Simulation summary

AM05 predicts that tetragonal InBN₂ (space group P4̄m2) (ε_biax = +0.5% in the (001) plane) has a calculated lowest direct band-gap energy E_dir of 0.873 eV.